First-principles data

AlSc2B2 in Cmmm, No. 65 by r2SCAN → R at λ = 450 nm 46 %, R at λ = 550 nm 45 %, R at λ = 633 nm 44 %, R at λ = 650 nm 44 %
AlCu3La2Ge4 in P-4m2, No. 115 by r2SCAN → shear modulus 49.7 GPa, Young's modulus 127 GPa, transverse contraction ratio 0.28, calculated density 7.02 g/cm^3, inverse volume compressibility 96.0 GPa, elastic anisotropy index Aᵁ 0.03
Ni4ScP3 in P4/mmm, No. 123 by r2SCAN → unscreened Drude plasma energy 4.94 eV, minimum Drude plasma frequency over polarization directions 4.75 eV, lowest plasmon excitation energy 20.55 eV, solar absorptance of an opaque sample 46 %, luminous transmittance of a 10 nm thick film 30 %, bandwidth of hyperbolic dispersion 0.00 eV
Ni2AsTe2 in P63/mmc by r2SCAN+rVV10 → unscreened Drude plasma energy 4.27 eV, minimum Drude plasma frequency over polarization directions 2.35 eV, lowest plasmon excitation energy 18.65 eV, LSPR quality factor −ε′/ε″ (λ = 633 nm) 0.22, solar absorptance of an opaque sample 39 %, luminous transmittance of a 10 nm thick film 21 %
PaSc2Rb3Te6 in C2/m, No. 12 by r2SCAN+rVV10 → Sc 3d projected DOS at the Fermi level (states/eV per Sc atom) 1.73, Pa 6d projected DOS at the Fermi level (states/eV per Pa atom) 0.96, Pa 5f projected DOS at the Fermi level (states/eV per Pa atom) 2.24, Te 5s projected DOS at the Fermi level (states/eV per Te atom) 0.005, Te 5p projected DOS at the Fermi level (states/eV per Te atom) 0.057
Tl3PbMn2Cl9 in P-3m1 by r2SCAN+U+rVV10 → hull distance 57 meV atom⁻¹, calculated density 4.92 g/cm^3, formation enthalpy with spin-orbit coupling -1.306 eV/atom
Sc5Sb4As in I4/mmm, No. 139 by r2SCAN → unscreened Drude plasma energy 2.28 eV, lowest plasmon excitation energy 15.88 eV, solar absorptance of an opaque sample 56 %, luminous transmittance of a 10 nm thick film 29 %, bandwidth of hyperbolic dispersion 0.00 eV, average interband dielectric loss factor ε″ over the 800–2500 nm band 11
CuLiNa4F8 in Cmmm, No. 65 by r2SCAN → effective electron mass in the b direction 38 m_e, m_e*[100] 43 m_e
RhAg3F8 in C222, No. 21 by r2SCAN → 11 component of the elastic stiffness tensor in Voigt notation 29.7 GPa, 12 component of the elastic stiffness tensor in Voigt notation 20.7 GPa, 13 component of the elastic stiffness tensor in Voigt notation 25.2 GPa, 22 component of the elastic stiffness tensor in Voigt notation 45.1 GPa, 23 component of the elastic stiffness tensor in Voigt notation 27.9 GPa, 33 component of the elastic stiffness tensor in Voigt notation 99.8 GPa
Bi4GaSr2 in I4/mmm, No. 139 by r2SCAN+rVV10 → Bi–Bi nearest-neighbor distance 3.36 angstrom, distance between the nearest strontium and gallium atoms 3.36 angstrom
MnCs3F6 in I4/mmm, No. 139 by r2SCAN+U → hull distance 16 meV atom⁻¹, calculated density 4.44 g/cm^3
C34H24N6O10Zn2 in P-1, No. 2 by r2SCAN+rVV10 → occupation n_2p per N atom 3.6, occupied N 2p band centre relative to the VBM -3.95 eV, occupation n_1s per H atom 0.6, occupied H 1s band centre relative to the VBM -6.09 eV, occupation n_3d per Zn atom 10, occupied Zn 3d band centre relative to the VBM -4.09 eV
ZnHgSeS in R3m, No. 160 by r2SCAN+rVV10 → hole effective mass in the ab plane 0.48 m_e, m_h* along c 1.3 m_e
PtIrSc2 in P4/mmm, No. 123 by r2SCAN → distance between the nearest scandium and iridium atoms 2.81 angstrom, distance between the nearest scandium and platinum atoms 2.81 angstrom
Li2Cs2P2Se6 in C2/m, No. 12 by r2SCAN+rVV10 → occupation n_5p per Cs atom 6.0, occupied Cs 5p band centre relative to the VBM -7.97 eV, occupation n_3p per P atom 3.0, occupation n_4p per Se atom 4.7, occupied Se 4p band centre relative to the VBM -1.98 eV
ZnB2O4 in C2/c by r2SCAN → average Bader charge of Zn 1.42 e, average Bader charge of B 2.43 e, average Bader charge of O -1.57 e
Fe2MnTlBr8 in Cm, No. 8 by r2SCAN+U+rVV10 → effective density of states in the valence band at 300 K 2.8e+20 cm⁻³, valence-band separation E_v1 − E_v2 within the VBM spin channel 0.43 eV, separation of the valence-band edges of the two spin channels 0.49 eV
Ni6AlAs in P4/mmm by r2SCAN → Ni 3d projected DOS at the Fermi level (states/eV per Ni atom) 0.69, Al 3p projected DOS at the Fermi level (states/eV per Al atom) 0.056, As 4s projected DOS at the Fermi level (states/eV per As atom) 0.001, As 4p projected DOS at the Fermi level (states/eV per As atom) 0.13
Eu2AtBr3 in P6_3mc, No. 186 by r2SCAN+rVV10 → electron mass m* in the basal (ab) plane 0.55 m_e, effective electron mass in the c direction 1.5 m_e
ScLa2Sb2 in P4/mbm, No. 127 by r2SCAN+rVV10 → magnetisation μ_0M 0.058 T, degree of spin polarisation at the Fermi energy 66 %
AlGaCuNb in Pmmm, No. 47 by r2SCAN → occupation n_4d per Nb atom 4.7, niobium 4d band centre (filled states only, Fermi level at zero) -2.52 eV, occupation n_3d per Cu atom 9.7, copper 3d band centre (filled states only, Fermi level at zero) -3.40 eV, occupation n_4s per Ga atom 1.0, gallium 4s band centre (filled states only, Fermi level at zero) -7.46 eV
AmPbF7 in P2_1, No. 4 by HSE06 → theoretical direct band gap 1.96 eV
PuCe3O7 in Cmcm, No. 63 by r2SCAN+U → theoretical electronic band gap E_g with SOC included 0.00 eV
Au4MgSr2Ge3 in P-4m2, No. 115 by r2SCAN → compression modulus 75 GPa